Simulation summary

Crystal & Space group & Case & Functional & Remark & Result \\
\hline
OH-terminated α-Al$_2$O$_3$(0001) with 15.3 bridging OH nm⁻² & - & band of the bend of CH bonded to two C (the 9th highest in wavenumber of 9 such; one mode per cell) at the reacting site after the step O-H* + SiPh(OMe)3 → O-SiPh(OMe)2* + MeOH, computational cell 1.4 nm² in area & GGA-PBEsol & not checked against measurements; the product may have lower forms & infrared intensity I$_⊥$ (per cell, field perpendicular to the surface plane) 32 km/mol \\
Ir(CH$_2$CHCH$_2$)(CO)$_3$(a) → Ir(CH$_2$CCH$_2$)(CO)$_3$(a) + H(a) on the Ir(211) surface with a preadsorbed hydrogen density of 5.5 atoms/nm² & - & slab area 1.82 × 10⁻¹⁴ cm² per cell & rev-vdW-DF2 & this method missed its lab check on clean surfaces' barriers; an adsorbed state may be short-lived; it may split as it lands & activation barrier relative to the adsorbed reactant 0.25 eV \\
gaseous FeF2(CO)2 & - & name: dicarbonyldifluoroiron & binary-encounter-Bethe (BEB) theory on G0W0 levels//ωB97X-D3(BJ) & not checked against measurements & total electron-impact ionization cross section at 10 eV 0.0275 Å²; total electron-impact ionization cross section at 12 eV 0.120 Å²; total electron-impact ionization cross section at 15 eV 0.679 Å²; total electron-impact ionization cross section at 20 eV 2.39 Å²; total electron-impact ionization cross section at 30 eV 5.88 Å²; total electron-impact ionization cross section at 50 eV 9.54 Å² \\
Sn-doped Σ7 (321)[$\bar{1}$11] symmetric tilt grain boundary in fcc Rh & - & one segregated atom for every 0.81 nm² of boundary & r²SCAN & not checked against measurements; the host has moments that may be an artifact & surface segregation energy from a substitutional site in bulk Rh, solute left at its as-cleaved site (negative if bound) -1.54 eV \\
α-quartz SiO$_2$(0001) slab terminated with 9.7 fluorine atoms per nm² & - & etch step (*O)SiF3 + H2O(g) → *OH + SiF3(OH)(g) (H2O breaking the last Si-O back bond; once the site has reacted with 1 HF), simulation box with 1.44 nm² in-plane area & r²SCAN+rVV10 & - & length of the newly formed O–H bond in the product 0.97 angstrom \\
the aqueous oxidation of the Si-Si bond of SiH(OH)2-SiH3 (a cluster model of silicon) by H2SO5 & - & 3 further explicit waters, etchant at 1 mol/L, its parts already together, an alternative to the lowest path found, multistep oxidation & ωB97M-V/SMD//B3LYP-D4 & this method missed its lab check & activation free energy at 25 °C (largest rise from the reactants or any earlier minimum) 81.5 kJ mol⁻¹ \\
rutile TiO$_2$, clean (110) surface & - & ordered monolayer of the carboxylic acid C12H22O2 (R-COOH → RCOO* + H*, R = undec-10-enyl, H* on a surface anion), surface density 5.23 molecules per nm², 2 in each cell & optB88-vdW on rev-vdW-DF2 geometries & not checked against measurements; sensitive to the slab's thickness; not every molecule is bonded to the surface; protons moved, so the layer isn't quite the equation's product & ΔE$_{rxn}$ per molecule (vs uncoated surface + gas, negative if favourable) -2.60 eV \\
the reaction Al(N(CH3)2)2I* → Al(N(CH3)2)I* + N(CH3)2* on Al/Cu-terminated θ-CuAl2(101) & - & - & harmonic transition-state theory on RPBE//rev-vdW-DF2 & - & log10 k$_{fwd}$ (s⁻¹) at 200 °C 8.8; log10 k$_{fwd}$ (s⁻¹) at 300 °C 9.7; log10 k$_{fwd}$ (s⁻¹) at 400 °C 10.4; common logarithm of the rate constant of the back reaction in s⁻¹ per site, at 300 °C and unit coverages 8.0; log10 of the reactive sticking probability at 300 °C -3.2 \\
intermediate of the gas-phase reaction MoH2Cp2 + Si(CH3)(OSiH3)3 → MoH2(CH3)Cp + Si(OSiH3)3(cyclo[CHCHCHCHCH]) & - & singlet, whose only reacting bonds are the old Mo-C and the new Mo-C; second reactant: a molecular model of a methyl; surface modeled: a low-k organosilicate & PBE0-D3(BJ)//ωB97X-D3(BJ) & not checked against measurements & 298 K enthalpy referenced to the isolated reactants 170.5 kJ mol⁻¹ \\
diamond cubic Si & - & Ru in an interstitial position, uncharged, 2 unpaired e⁻ & HSE06 (partly with r²SCAN force constants) + T-matrix & not checked against measurements; leaves out scattering by the defect's spin or reorientation; from a small supercell, whose images affect the defect strongly & lowest phonon resonance frequency (sharp or broad resonance) in the scattering phase shifts 3.2 THz \\
hcp Ru (21$\bar{3}$1) twin boundary, Sn segregant & - & one segregated atom for every 0.93 nm² of boundary & r²SCAN & not checked against measurements; the host has moments that may be an artifact & surface segregation energy from a substitutional site in bulk Ru, solute at its most stable site on either fracture surface (negative if bound) -3.10 eV \\
initially bare GaAs(110), after adsorbing 8.9 F per nm² & - & 1.35 nm² cell & RPBE//r²SCAN+rVV10 & a rebuilt layer, which a real surface needn't reach; r2SCAN+rVV10 missed its lab check on level shifts & ΔE$_{vac}$ vs. the unmodified surface (referenced to the potential deep in the slab) 1.27 eV \\
reactant complex (RC) for the ligand-exchange reaction InH(CH$_3$)$_2$ + BH$_3$ → InH$_2$(CH$_3$) + BH$_2$CH$_3$ in the gas phase & - & S = 0 & ωB97M-V//ωB97X-D3(BJ) & not checked against measurements & 298 K enthalpy referenced to the isolated reactants -139.0 kJ mol⁻¹ \\
polar orthorhombic (Pca21) HfO2 with Sn on 6.25% of the cation sites & - & (001) film at -2% biaxial strain, one quasi-random Hf30Sn2O64 cell, uniform polarization reversal with oxygen crossing the cation planes, through Pbcm & r²SCAN & the same calculation in r2SCAN+rVV10 missed its lab check; real films switch at far lower fields & intrinsic coercive field for forward switching, from the steepest slope of the energy path 21.7 MV/cm; intrinsic coercive field for backward switching, from the steepest slope of the energy path 21.7 MV/cm \\
bixbyite In$_2$O$_3$ & #206 & substitutional N impurity at the O site neighboring a substitutional Zn impurity at the In site, charge +4, C1 symmetry, local vibrational mode: the 4th highest of 4 found about its light atoms, in a phonon gap & r²SCAN & the defect has a further local mode, which wasn't calculated & mode kinetic energy fraction on O at 1.25 Å from the defect N atom (higher value of 2 such neighbors) 0.27; fraction of the mode's kinetic energy on an O atom 1.25 Å from the defect's N (smaller fraction of 2 such atoms) 0.19; KE(defect N)/KE(mode) 0.12; fraction of the mode's kinetic energy on a nearby O atom (larger contribution of 2 such atoms) 0.07; normalised kinetic energy distribution (KED) weight of the O atom contributing less to the mode out of 2 nearby 0.06 \\
monoclinic HfO$_2$ & - & substitutional Ta impurity at the Hf site neighboring N in an interstitial position, charge -3, spin 1/2, about C1 symmetry, nucleus: Ta with 6 O at 1.98 to 2.33 Å and 1 N at 2.10 Å, part of the defect and with the most spin & PBEsol on HSE06 geometries & transition-metal guests' couplings missed their lab check; much of the isotropic part may be the PAW potential's error; the PAW potential made test molecules' isotropic parts too large; the orbital term is left out, and may be large; the isotropic part lacks core polarization & isotropic hyperfine interaction parameter for tantalum-181 -178 MHz \\
the gas-phase silylation Ru(Me-amd)2(CO)2 + SiH2Cl2 → Ru(Me-amd)(SiHCl2)(CO)2 + HMe-amd & - & HMe-amd: N,N'-dimethylacetamidine, Me-amd: N,N'-dimethylacetamidinate & transition-state theory with Eckart tunneling on PBE0-D3(BJ)//ωB97X-D3(BJ) & not checked against measurements; part of the path wasn't followed, so the barrier may be higher & log10(k$_∞$/cm³ molecule⁻¹ s⁻¹) at 100 °C -22.6; log10(k$_∞$/cm³ molecule⁻¹ s⁻¹) at 200 °C -21.3; log10(k$_∞$/cm³ molecule⁻¹ s⁻¹) at 300 °C -20.4; log10(k$_∞$/cm³ molecule⁻¹ s⁻¹) at 400 °C -19.8 \\
the reaction AlH(CH3)* → Al(CH3)* + H* on Al/Ru-terminated RuAl(110) & - & - & harmonic transition-state theory on rev-vdW-DF2 & this method missed its lab check on barriers & log10 k$_{fwd}$ (s⁻¹) at 200 °C 12.1; log10 k$_{fwd}$ (s⁻¹) at 300 °C 12.3; log10 k$_{fwd}$ (s⁻¹) at 400 °C 12.5 \\
amorphous In-Ga-Zn oxide (In:Ga:Zn = 2:1:3) & - & O atom (bonded to 2 In and 2 Zn; 2.67 Å from the defect) at an O vacancy holding two H (charge +2; as one H on metal and a hydroxyl; the missing O was bonded to 3 In and 1 Zn; nearest metals In at 2.0 Å, Zn at 2.3 Å, In at 2.4 Å, In at 2.8 Å and Zn at 2.8 Å) & LAK on r²SCAN geometries & such values missed their lab check; a learned potential made the glass & ¹⁷O quadrupolar coupling constant C_Q -2.15 MHz \\
amorphous indium-zinc oxide (1:5 In:Zn) & - & O atom (bonded to 1 In and 3 Zn at 1.95 to 2.11 Å), defect-free quenched configuration #6 & r²SCAN & such values missed their lab check; a learned potential made the glass & ¹⁷O quadrupolar coupling constant C_Q -2.71 MHz; electric-field-gradient (EFG) asymmetry η 0.29 \\
ordered Hf$_{0.5}$Zr$_{0.5}$O$_2$ & #7 & substitutional Si impurity at the Hf site neighboring a substitutional Si impurity at the Hf site, polar orthorhombic phase, Hf and Zr in alternate (001) planes, charge -1, spin 1/2, about C1 symmetry, nucleus: Si with 4 O at 1.66 to 1.70 Å, part of the defect, 3.55 Å from the atom with the most spin & HSE & this charge is never the stable one; the isotropic part lacks core polarization & ²⁹Si a$_{iso}$ 0.42 MHz; ²⁹Si anisotropic HFCC A$_{aniso}$ (A∥ = A$_{iso}$ + 2A_aniso) -0.29 MHz \\
amorphous-phase Ga$_2$O$_3$ & - & O atom (neighbours Ga at 1.79 Å (which has 4 O), Ga at 1.87 Å (5 O), Ga at 1.99 Å (6 O)), non-defective cell, melt-quench realization 6, spectrum broadened by 1 eV, photon energies calibrated using the experimental ZnO peak & r²SCAN with a full core hole & such values missed their lab check; a learned potential made the glass & rising-edge energy at 0.25 Mb in the O K-edge absorption spectrum 532.83 eV; E$_{centroid}$ (O K-edge XAS, 528–548 eV) 539.06 eV; energy position of peak 1 of 2 in the O K-edge X-ray absorption near-edge structure 534.6 eV; O K-edge photoabsorption peak location (no. 2 of 2) 540.0 eV \\
amorphous In-Zn oxide (In:Zn = 1:3) & - & Zn atom (bonded to 4 O; 4.00 Å from the defect) at an O vacancy (charge 0; the missing O was bonded to 2 In and 1 Zn; nearest metals In at 2.0 Å, In at 2.1 Å, Zn at 2.6 Å, Zn at 2.8 Å and Zn at 3.4 Å) & r²SCAN & such values missed their lab check; a learned potential made the glass; it may ionize in a larger cell & zinc-67 quadrupolar coupling C_Q 16.3 MHz; electric-field-gradient (EFG) asymmetry η 0.50 \\
AlN(0001) with 75 % F coverage relative to top-layer Al & - & ligand transfer F* + Hacac → acac* + HF, which hands acac to a top Al atom (originally bonded to 3 N and 3 F), periodic surface cell, 1.33 nm² in area & r²SCAN+rVV10 & the polar slab has an unscreened field & Bader charge of the reacting Al atom in the activated complex 2.53 e; Bader charge of the reacting F atom in the activated complex -0.82 e; Bader charge of the reacting H atom in the activated complex 0.77 e \\